Calculated properties

clean Mo(110) compared with amorphous SiO2 with an OH density of 4.1 nm⁻², initial uptake of MoCl5 after the inhibitor butanal (100 Pa; a full layer wherever it stays), precursor pressure of 10 Pa by transition-state theory on r²SCAN+rVV10 (no better than guessing on published processes) (remark: this method missed its lab check on sticking probabilities; first steps on ideal surfaces, not a film's selectivity; one patch of a glass that a learned potential made; the slab has a lower form; this approach missed its lab check on selectivity; uptake on Mo(110) is rough; uptake on SiO2 may be too low) => lg of the substrate-to-substrate uptake rate ratio, Mo(110) divided by SiO2, T = 250 °C 0.4